Calculated properties

crystal & space group & functional & result & experiment \\
\hline
CdAl4Sb4S & R3m & DFT-r2SCAN & density 4.28 g/cm³; energy above competing phases 9 meV/atom; cohesive energy 3.25 eV/atom & - \\
α-ThSi2-type LaGe2 & I41/amd & DFT-r2SCAN & density 6.52 g/cm³; energy above competing phases 12 meV/atom; cohesive energy 4.64 eV/atom; states at Fermi level 0.39 per eV per atom & density = 7.059 g/cm³ (α-ThSi2 type, pycnometric) \\
Ta$_{4}$CoAs & I422, #97 & r²SCAN+rVV10 & density 15.00 g/cm³; energy above competing phases -52 meV/atom; cohesive energy 7.30 eV/atom; states at Fermi level 0.31 per eV per atom & - \\
ZrSb & Cmcm & vdW-DF-cx & density 7.68 g/cm³; energy above competing phases 18 meV/atom; states at Fermi level 0.68 per eV per atom & - \\
NaCr$_{2}$Te$_{4}$ & P2/m, #10 & DFT-r2SCAN & density 5.24 g/cm³; energy above competing phases 7 meV/atom; cohesive energy 3.04 eV/atom; states at Fermi level 0.24 per eV per atom & - \\
Fe$_{13}$Ge$_{3}$ & Pm$\bar{3}$m, #221 & DFT-r2SCAN & density 8.14 g/cm³; energy above competing phases 31 meV/atom; cohesive energy 4.55 eV/atom; states at Fermi level 0.65 per eV per atom & - \\
ZrBr & R$\bar{3}$m, #166 & optB86b-vdW & density 5.70 g/cm³; energy above competing phases -22 meV/atom; states at Fermi level 0.18 per eV per atom & - \\
post-spinel NaRu$_{2}$O$_{4}$ & - & DFT-r2SCAN & density 6.46 g/cm³; energy above competing phases 6 meV/atom; cohesive energy 4.87 eV/atom; states at Fermi level 0.28 per eV per atom & - \\
NaAsS2 & P21/c & r²SCAN+rVV10 & density 2.98 g/cm³; energy above competing phases -44 meV/atom; cohesive energy 3.30 eV/atom & density = 2.86 g/cm³ (monoclinic, directly measured density) \\
ZrNb$_{4}$ & C2/m, #12 & DFT-r2SCAN & density 8.13 g/cm³; energy above competing phases 64 meV/atom; cohesive energy 6.22 eV/atom; states at Fermi level 1.49 per eV per atom & - \\
CaAg$_{2}$S$_{2}$ & P$\bar{3}$m1, #164 & r²SCAN+rVV10 & density 5.21 g/cm³; energy above competing phases 20 meV/atom; cohesive energy 3.98 eV/atom & - \\
Ga5GeAs3Te & P1 & r²SCAN+rVV10 & density 5.38 g/cm³; energy above competing phases 11 meV/atom; cohesive energy 3.43 eV/atom & - \\
CdGaAsS & R3m, #160 & DFT-r2SCAN & density 5.02 g/cm³; energy above competing phases 12 meV/atom; cohesive energy 3.04 eV/atom & - \\
Hf$_{2}$ZrCo$_{2}$Si$_{3}$ & Cmcm, #63 & DFT-r2SCAN & density 8.89 g/cm³; energy above competing phases 19 meV/atom; cohesive energy 6.06 eV/atom; states at Fermi level 0.52 per eV per atom & - \\
3R-AgAlO$_{2}$ & - & DFT-r2SCAN & density 6.30 g/cm³; energy above competing phases -59 meV/atom; cohesive energy 5.21 eV/atom & - \\
NbSbO$_{5}$ & C2/c, #15 & r²SCAN+rVV10 & density 5.75 g/cm³; energy above competing phases 28 meV/atom; cohesive energy 5.61 eV/atom & - \\
ordered MgSe$_{0.2}$S$_{0.8}$ & I4/mmm, #139 & DFT-r2SCAN & density 3.00 g/cm³; energy above competing phases 13 meV/atom; cohesive energy 3.91 eV/atom & - \\
LaInO & P4/nmm, #129 & r²SCAN+rVV10 & density 6.35 g/cm³; energy above competing phases 46 meV/atom; cohesive energy 5.54 eV/atom; states at Fermi level 0.48 per eV per atom & - \\
Ba$_{2}$ZnSb$_{2}$ & Ibam, #72 & DFT-r2SCAN & density 5.36 g/cm³; energy above competing phases -64 meV/atom; cohesive energy 3.21 eV/atom & - \\
Bi$_{3}$InTa$_{4}$O$_{16}$ & P1, #1 & DFT-r2SCAN & density 9.06 g/cm³; energy above competing phases 29 meV/atom; cohesive energy 6.05 eV/atom & - \\
ScVO & P4/nmm & DFT-r2SCAN & density 5.14 g/cm³; energy above competing phases -4 meV/atom; cohesive energy 5.98 eV/atom; states at Fermi level 0.37 per eV per atom & - \\
KBa$_{3}$Bi$_{4}$O$_{12}$ & Pmm2, #25 & r²SCAN+rVV10 & density 7.71 g/cm³; energy above competing phases 0 meV/atom; cohesive energy 4.50 eV/atom; states at Fermi level 0.11 per eV per atom & - \\
Sr$_{3}$Al$_{2}$Si$_{2}$ & Immm, #71 & DFT-PBEsol & density 3.27 g/cm³; energy above competing phases -7 meV/atom; states at Fermi level 0.30 per eV per atom & - \\
C15b YMgNi$_{4}$ & - & DFT-r2SCAN & density 6.92 g/cm³; energy above competing phases -42 meV/atom; cohesive energy 4.40 eV/atom; states at Fermi level 0.56 per eV per atom & - \\